Calculations on orthorhombic Al3Sb2As (space group Cmcm, orthorhombic) with rSCAN yield an E_form of -0.09 eV per atom.
Calculations on indium replacing palladium in tetragonal Co3Pt2Pd2Ni (space group P-4m2, tetragonal) (1 in every 8 substituted) with r²SCAN yield a lattice parameter a of 3.845 Å, a c lattice constant of 7.236 Å, an average of the 12 shortest interatomic distances from the doping site of 2.722 Å and a volumetric strain based on volume per atom of 1.257 %.
Calculations on the (11-20) surface of Ca3N2 (space group P-3m1) (11.5 Å film) with r²SCAN yield a computed minimum vertical band gap of 1.086 eV. In experiments on bulk Ca3N2 (α, anti-bixbyite, Ia-3), the band gap is 1.55 eV.
With SevenNet-0 (machine-learned potential), we obtain for a neutral missing nitrogen atom (site 4 of 4) in monoclinic Hf4NbCN4 (space group Cm, monoclinic) (30-site supercell, all Δμ = 0 relative to the elemental phases) a formation enthalpy of 3.46 eV.
With OFR2, we obtain for a neutral Pd vacancy (site 1 of 5) in MgMnPd14 (space group P4/mmm) (32-atom cell) (remark: doubtful) a cell spin magnetic moment of 12.08 μ_B.
With PET-OMat-S (machine-learned potential), we obtain for hexagonal CaY2Ag6 (space group P6/mmm, hexagonal) (remark: without LO-TO splitting) a highest Γ-point phonon frequency of 167 cm^-1.
With HISS, we obtain for monoclinic NiPt (space group C2/m, monoclinic) a net magnetization of 0.74 μ_B/atom. When NiPt (disordered, Fm-3m) is measured, the saturation moment per atom is 0.25 μB (disordered, vibrating sample magnetometer).
With PET-MAD-S 1.6 (machine-learned potential), we obtain for scandium replacing copper (site 1 of 2) in kesterite Cu2ZnSnSe4 (1 in every 10 substituted) a substitution energy E_sub of -1.98 eV.